{"formula": "gas-phase DEA reaction RuF(CO)3 + e⁻ → Ru(CO)3⁻ + F", "xc": "CCSD(T)//ωB97X-D3(BJ)", "remark": "not checked against measurements", "thermodynamic threshold energy at 0 K [eV]": 2.38}
{"formula": "an isolated pair of neutral I and Xe atoms", "case": "lowest electronic state found, spin-unrestricted", "xc": "scalar-relativistic PBE0", "remark": "unlike r2SCAN's", "2M_S at R = 0.6 Å": 3}
{"formula": "gas-phase dissociative ionization e⁻ + Zn(tBu)2 → Zn(tBu) + tBu⁺ + 2 e⁻", "xc": "PBE0-D3(BJ)//ωB97X-D3(BJ)", "remark": "not checked against measurements", "thermodynamic threshold energy at 0 K [eV]": 8.92}
{"formula": "otherwise bare In0.5Ga0.5As(110)", "case": "reaction CH3* + H* → CH4(g) (recombinative desorption) at two bonded surface atoms (Ga-CH3 and As-H), surface supercell of 1.46 nm²", "xc": "r2SCAN+rVV10", "remark": "one random arrangement of the alloy", "Bader charge of reacting As (TS) [e]": -0.58, "Bader charge of reacting Ga (TS) [e]": 0.85, "Bader charge of reacting H (TS) [e]": 0.00, "Bader charge of reacting C (TS) [e]": -0.39}
{"formula": "reaction C6H6* → CHCHCHCHCHCH* on W(110)", "xc": "optB88-vdW//rev-vdW-DF2", "remark": "the same calculation in rev-vdW-DF2 missed its lab check", "Ea from the adsorbed reactant [eV]": 1.00, "apparent activation energy relative to the gas-phase reactant [eV]": -1.29}
{"formula": "monoclinic P21/c ZrO2 with 18.8% cation-site Gd doping and 4.69% of O sites vacant for charge compensation", "case": "unstressed, disorder represented by a single Zr26Gd6O61 quasirandom cell", "xc": "HSE06 on r2SCAN+rVV10 geometries", "remark": "not checked against measurements; the polar phase is strongly distorted; a more distorted form of the stress-free polar phase is lower", "total energy relative to the ferroelectric orthorhombic phase (Pca21) [meV per formula unit]": -33.9}
{"formula": "B19 CdMg", "case": "geometry optimized at the r²SCAN level, axis convention b < a < c", "xc": "DFT-HSE06", "specific Sharvin conductance, (111) plane [×10¹⁵ S/m²]": 0.597}
{"formula": "monoclinic (P21/c) Hf0.5Zr0.5O2 with Y on 6.25% of the cation sites, Ge on 3.12% of the cation sites and compensating vacancies on 1.56% of the O sites", "case": "stress-free, one quasi-random Zr15Hf14Y2GeO63 cell", "xc": "HSE06 on r2SCAN+rVV10 geometries", "remark": "not checked against measurements", "HOMO offset relative to the polar orthorhombic Pca2_1 phase, with levels aligned at the anions [eV]": 0.01, "ΔE_CBM vs polar Pca21 phase (anion alignment) [eV]": 0.14}
{"formula": "two-atom system of uncharged Li and Zr in free space", "case": "pair energy minus the sum of the isolated-atom energies, lowest state found", "xc": "scalar-relativistic ωB97M-V", "remark": "not checked against measurements", "pair potential V(r) at r = 0.1 Å [eV]": 8293.5, "pair potential V(r) at r = 0.125 Å [eV]": 5736.6, "pair potential V(r) at r = 0.15 Å [eV]": 4150.4, "pair potential V(r) at r = 0.2 Å [eV]": 2406.9, "pair potential V(r) at r = 0.25 Å [eV]": 1554.4, "pair potential V(r) at r = 0.3 Å [eV]": 1076.8}
{"formula": "bare monoclinic ZrO2(-111)", "case": "top Zr atom (originally bonded to 6 O) carrying 2 acnac (the surface has 2 H on its O atoms; acnac = 4-iminopent-2-en-2-olate), 1.33 nm² cell", "xc": "r2SCAN+rVV10", "remark": "a state may be metastable; crowded by its periodic images", "Bader charge of the Zr atom [e]": 2.70, "total ligand charge from Bader analysis [e]": -1.39, "outward displacement Δz of the zirconium atom [angstrom]": 0.20, "d_min(Zr–surface) [angstrom]": 2.07, "no. of Zr-surface bonds left": 6}
{"formula": "H at an interstitial site in amorphous In-Zn oxide (In:Zn = 1:1 at. ratio)", "case": "in charge state -1, bonded as H–O(Zn)2(In) with O–Zn 2.04, 2.12 Å and O–In 2.36 Å, next O 2.14 Å from H", "xc": "DFT-r2SCAN", "remark": "a learned potential made the glass; this method's wavenumbers just missed their lab check", "harmonic wavenumber of the O–H stretching mode [cm⁻¹]": 3614, "r(O–H) [angstrom]": 0.974, "H Bader charge [e]": 0.58}
{"formula": "clean RuAl(110)", "case": "surface Ru atom (bonded to 6 Al and 4 Ru, and to Ti of the adsorbate; level with the adsorbate-free surface's top heavy atom) beside reacted TiBr4 (split into Br3Ti (on Al and Ru) and Br (on Ru)), surface coverage 1.00 nm⁻²", "xc": "r2SCAN ΔSCF on r2SCAN+rVV10 geometries", "remark": "its lab check passed, but had no case like this; its calibration, in a metal, may not carry over; other products may be lower", "EB(Ru 3d5/2) (EF = 0, calibrated to one experimental line) [eV]": 279.16}
{"formula": "thermal ALD of Ir on Ir(111) from Ir(acac)(CO)2, then AlH3(N(CH3)3)", "case": "doses: 10 Pa for 2 s then 100 Pa for 10 s, with 5 s purges, acac: acetylacetonate", "xc": "a mean-field microkinetic model on rev-vdW-DF2 (worse than guessing on published processes)", "remark": "this model missed its lab check; the model has no sink for the precursor's carbon, so any that stays limits growth; by-products leave only because the model's crowding weakens their binding; unlimited, CVD-like growth from an endless supply of gas, off the film's composition, with solid C favoured; the co-reactant alone keeps depositing its own metal", "net number of Ir atoms deposited per unit area per cycle at 400 °C [atoms/nm²]": 10}
{"formula": "reaction Mo(C6H6)* + O* → Mo* + cyclo[CH(O)CHCHCHCHCH]* on Mo(321)", "xc": "rev-vdW-DF2", "remark": "this method puts whole depositions too far uphill", "ΔE of reaction with adsorbates at infinite separation [eV]": 1.71}
{"formula": "bare monoclinic ZrO2(-111)", "case": "surface Zr atom (bonded to 6 O, and to F of the adsorbate; 0.9 Å below the adsorbate-free surface's top heavy atom; one of 3 alike) beside reacted WF6 (split into F5W (on O and Zr) and F (on Zr)), coverage 0.75 per nm²", "xc": "r2SCAN ΔSCF on r2SCAN+rVV10 geometries", "remark": "its lab check passed, but had no case like this; its calibration, in a metal, may not carry over; other products may be lower; less sure for a transition metal in a compound", "Zr 3d5/2 binding energy (referenced to the vacuum level of the adsorbate-free surface, calibrated to one measured line) [eV]": 187.00}
{"formula": "TiN(001)/HfO2(010)/TiN(001) heterostructure with HfO2 in the monoclinic phase", "case": "O atom (bonded to 3 Hf at 2.06 to 2.16 Å; 4.4 Å into the monoclinic HfO2(010) from the electrode's outer plane) in a stack", "xc": "PBEsol ΔSCF on r2SCAN geometries", "remark": "atoms' shifts narrowly missed their lab check; one small model of the interface; the stack has a lower, rebuilt form; the oxide's binding energies are probably too high", "EB(O 1s) relative to EF, calibrated to one measured peak [eV]": 531.42}
{"formula": "H-transfer step from adsorbed C2H4 to the Co(0001) surface, C2H4* → CH2CH* + H*", "xc": "r2SCAN+rVV10//rev-vdW-DF2", "remark": "not checked against measurements", "ΔE of reaction with adsorbates at infinite separation [eV]": 0.16}
{"formula": "Pt(111) with 3.7 Cl per nm² on its terrace", "case": "etch step *PtCl + *Cl → PtCl2(g) (the Pt is an adatom, and takes Cl from the terrace), 1.07 nm² cell", "xc": "r2SCAN+rVV10", "remark": "not checked against measurements; a higher saddle may lie on the way; its electronic state is in doubt; the open-shell product is less sure; the saddle may be that of another motion", "overall barrier height with desorption, max(Ej − Ei) for state j after state i [eV]": 3.33}
{"formula": "amorphous Hf0.5Zr0.5O2 on an amorphous SiO2 substrate", "case": "O atom (bonded to 1 Si at 1.67 Å and 2 Zr at 2.18 Å; 0.6 Å into the amorphous Hf0.5Zr0.5O2 from the interface) in a stack", "xc": "PBEsol ΔSCF on HSE06 geometries", "remark": "atoms' shifts narrowly missed their lab check; one small model of the interface", "core-level shift (CLS) of O 1s from its mean binding energy at interior sites of the amorphous Hf0.5Zr0.5O2 [eV]": 1.24, "initial-state O 1s core-level shift with respect to the average line position inside the a-Hf0.5Zr0.5O2 [eV]": 0.62, "O 1s binding-energy shift due to final-state effects (reference: average line inside the amorphous Hf0.5Zr0.5O2 film) [eV]": 0.62}
{"formula": "In2O3 in the amorphous phase", "case": "O atom (bonded to 4 In; 3.39 Å from the defect) at interstitial H (charge -1; as H on metal; nearest metals In at 1.8 Å, In at 2.0 Å, In at 2.5 Å, In at 3.3 Å and In at 3.7 Å)", "xc": "HSE06 on r2SCAN geometries", "remark": "such values missed their lab check; a learned potential made the glass; usually not the lowest form at this charge", "NQCC C_Q for ¹⁷O [MHz]": 3.66}
{"formula": "the aqueous oxidation of the Si-C bond of Si(OSiH3)3-CH3 (a cluster model of a low-k organosilicate) by peracetic acid", "case": "3 further explicit waters, etchant at 1 mol/L, multistep oxidation", "xc": "ωB97M-V/C-PCM//B3LYP-D4", "remark": "this method missed its lab check; probably too high, as this functional overestimates saddles with a long O-O bond", "Gibbs energy of the second transition state relative to the separated reactants (C-O forms, Si-C breaks, O-O breaks and H transfer, 25 °C) [kJ/mol]": 181.0}
{"formula": "short-circuited W(110)/Hf0.5Zr0.5O2(001)/W(110) capacitor with a polar Pca2_1 film", "case": "8 cation planes thick, ordered alloy, bcc W strained to fit the film, abrupt single-domain model, polarization counted from cubic fluorite, with 1 O removed for each outermost cation at its top interface, polarized away from the top interface", "xc": "r2SCAN+rVV10", "remark": "the same calculation in HSE06 missed its lab check", "Φn (P pointing away from the interface) [eV]": 1.52, "electron Schottky barrier height with polarization pointing toward the interface [eV]": 1.93, "hole barrier Φh at the interface with negative bound polarization charge [eV]": 3.11, "p-type SBH (polarization into the interface) [eV]": 2.70}
{"formula": "gas-phase electron-impact dissociative ionization IrO2H + e⁻ → H⁺ + IrO2 + 2e⁻", "xc": "CCSD(T)//ωB97X-D3(BJ)", "remark": "not checked against measurements; some of this molecule's thresholds have a large triples correction", "thermodynamic threshold energy at 0 K [eV]": 17.12}
{"formula": "B3 AlAs", "case": "missing As atom paired with a H interstitial, charge -2, Cs symmetry, local vibrational mode: the highest of 4, mainly a stretch of Al-H", "xc": "PBEsol at r2SCAN's lattice", "remark": "rough, as the stretch pulls hard on its neighbours", "harmonic wavenumber for a supercell of 64 lattice sites with single-k-point sampling [cm⁻¹]": 1804}
{"formula": "Sr2N", "sg": "R-3m", "case": "r2SCAN structure", "xc": "LAK", "remark": "without dispersion, so weakly bound layers or chains may lie too far apart", "specific Sharvin conductance, (0001) plane [×10¹⁵ S/m²]": 0.0717, "specific Sharvin conductance, (10-10) plane [×10¹⁵ S/m²]": 0.249, "specific Sharvin conductance, (11-20) plane [×10¹⁵ S/m²]": 0.251, "specific Sharvin conductance, (10-11) plane [×10¹⁵ S/m²]": 0.247}
{"formula": "silicon (space group Fd-3m) with a substitutional thallium concentration of 1.5×10²¹ atoms/cm³ (3.12 at.%)", "case": "neutral dopants in a periodic supercell, undoped r2SCAN lattice parameters, without SOC", "xc": "LAK on r2SCAN geometries", "remark": "not checked against measurements", "Bloch character of the unfolded band at the Fermi energy [%]": 55, "projection of the band onto Tl atoms at the Fermi surface [%]": 16, "projection of the pristine host band onto the atom the dopant replaces, at the Fermi surface [%]": 3.1}
{"formula": "reaction Mo((CH3)3CN)2(N(CH3)2)2(NH3)* → Mo((CH3)3CN)2(N(CH3)2)(NH3)* + N(CH3)2* on Mo/N-terminated β-Mo2N(001)", "xc": "harmonic transition-state theory on RPBE//rev-vdW-DF2", "remark": "the program warned about an electronic state", "log10(kf/s⁻¹) at 200 °C": 8.5, "log10(kf/s⁻¹) at 300 °C": 9.4, "log10(kf/s⁻¹) at 400 °C": 10.0, "log₁₀(k_−1/s⁻¹), reverse step, per site with θ = 1 for each reacting adsorbate, T = 300 °C": -1.7}
{"formula": "gaseous triisopropoxyborane (B(OiPr)3)", "case": "B atom (bonded to 3 O), molecule in vacuo", "xc": "r2SCAN on r2SCAN+rVV10 geometries", "ground-state q_Bader(B) [e]": 2.35, "Q_Bader of B (final state, incl. core-hole charge) [e]": 2.06}
{"formula": "AlN(10-10), with one OH on each top Al and one H on each top N, after adsorbing 2.2 HCl per nm²", "case": "cell area 0.93 nm²", "xc": "r2SCAN+rVV10", "remark": "a rebuilt layer, which a real surface needn't reach; the starting surface has a lower form", "vacuum-referenced VBM of the slab's upper half [eV]": -7.81, "vacuum-referenced CBM projected on the upper half of the slab [eV]": -2.75}
{"formula": "the reaction SiF2I* → SiFI* + F* on Ni-terminated δ-Ni2Si(100) (axes b < a < c)", "xc": "r2SCAN+rVV10//rev-vdW-DF2", "remark": "not checked against measurements; a bond is so stretched that an adsorbate may be little more than its pieces; an adsorbate has partly split", "ΔE of reaction with adsorbates at infinite separation [eV]": 0.64}
{"formula": "the reaction Ru(acac)2(CO)2* → Ru(acac)2(CO)* + CO* on Ru/Si-terminated CsCl-type RuSi(110)", "case": "acac: acetylacetonate", "xc": "optB88-vdW//rev-vdW-DF2", "remark": "this method puts whole depositions too far uphill", "ΔE of reaction with adsorbates at infinite separation [eV]": -1.35}
{"formula": "the aqueous cleavage of the Si-N bond of SiH(OH)2-NHSiH3 (a cluster model of silicon nitride) by HF with H3O⁺", "case": "3 further explicit waters, etchant at 1 mol/L, its parts already together, associative path", "xc": "DLPNO-CCSD(T)/CBS//B3LYP-D4 plus ωB97M-V/SMD solvation", "remark": "this method missed its lab check; the change with temperature is unreliable; ωB97M-V's Si-N barriers are far below those from measured etch rates", "log₁₀(k_TST/s⁻¹) per bond (80 °C, [preassociated etchant] = 1 M)": 7.2}